Computed values

* orthorhombic MgB12H10 [Imma], (001) surface plane: DFT (r2SCAN) surface energy per unit area 0.48 J/m2
* monoclinic ScGaSiO5 [P21/c]: DFT (r2SCAN) average volume per atom 11.7 Å³ per atom
* orthorhombic Ca7La2SmLuO9 [Cmmm]: r²SCAN0 average volume per atom 16.1 Å³ per atom
* LaAlZrO5 [C2]: DFT (r2SCAN) D_calc 6.09 g/cm³, energy above the lowest-energy combination of other phases 69 meV/atom, E_coh 7.02 eV/atom
* MgMnFeS3 [P1]: r²SCAN+rVV10 magnetization M 0.00 Bohr magnetons per atom
* monoclinic YCr2ZrO6 [P21]: DFT (r2SCAN) bulk modulus B 202 GPa
* monoclinic Cu2CoSbO5 [C2/c]: r²SCAN+U+rVV10 average volume per atom 12.2 Å³ per atom
* cubic V6InSn [Pm-3], (211) surface plane: DFT (r2SCAN) E_vac − E_F 4.04 eV
* Sn2GeO4 [Cc]: r²SCAN+rVV10 calculated smallest direct band-gap energy E_g,dir 1.30 eV
* monoclinic VOSe [C2/m]: r²SCAN+rVV10 (remark: the magnetic order is undecided) maximum local magnetic moment 1.39 μB, magnetisation μ_0M 0.24 T, magnitude of the spin polarization at the Fermi level 90 %, min(E_non-FM) − E_FM 2 meV per magnetic atom
* hexagonal Ga2CrO5 [P63/mmc]: r²SCAN+U (remark: the magnetic order is undecided) magnetization M 0.25 Bohr magnetons per atom
* rhombohedral Rb3ZnSbSe [R3m]: DFT (r2SCAN) formation enthalpy -0.78 eV/atom
* BaMgO2 [P3121]: hybrid DFT (HSE06) calculated band gap 4.75 eV
* tetragonal ordered InSb0.5As0.5 [P-4m2]: r²SCAN+rVV10 magnetization M 0.00 Bohr magnetons per atom
* MgB2C2 [Pnnm]: derived from diffusion Monte Carlo on cohesion (with LDA's fixed nodes) and from the RPA on formation and cohesion (on r²SCAN's orbitals) RPA underestimation of the cohesive energy 0.38 eV/atom
* orthorhombic Fe2SBr2 [Ibam]: r²SCAN+rVV10 average volume per atom 24.5 Å³ per atom
* orthorhombic SrAgAl [Pmma]: DFT (r2SCAN) formation enthalpy -0.28 eV/atom
* Nb6C [P-3m1]: DFT (r2SCAN) D_calc 8.01 g/cm³, energy above the lowest-energy combination of other phases 273 meV/atom, E_coh 6.58 eV/atom, N(E_F) 1.16 per eV per atom
* tetragonal Cd3Be2O5 [P-421m]: DFT (r2SCAN) D_calc 6.73 g/cm³, energy above the lowest-energy combination of other phases 42 meV/atom, E_coh 4.40 eV/atom, N(E_F) 0.02 per eV per atom
* triclinic Ag2Fe2ZrO5 [P-1]: PET-OMat, harmonic, on a structure that the potential relaxed and DFT didn't lowest zone-center optical phonon frequency (MLIP, imaginary shown as negative) 8 1/cm, highest zone-centre mode wavenumber from an ML force field neglecting LO/TO splitting 755 1/cm, lowest phonon frequency at cell-doubling wavevectors from a machine-learning potential (negative if imaginary) 5 1/cm, imaginary soft-mode frequency from an ML potential (most negative value, 0 if none) 0 1/cm, upper limit of the phonon spectrum predicted by an ML potential 755 1/cm, average vibrational frequency calculated with a machine-learned force field 291 1/cm
* rhombohedral Ba2Ni17 [R-3m]: DFT (r2SCAN) formation enthalpy 0.11 eV/atom
* cubic Er(OH)Se [P213]: r²SCAN+rVV10 average volume per atom 15.0 Å³ per atom
* orthorhombic NaNiO2 [Pna21]: hybrid DFT (HSE06) magnetization M 0.00 Bohr magnetons per atom
* MnFeSnSe3 [P-1]: r²SCAN+rVV10 average volume per atom 23.2 Å³ per atom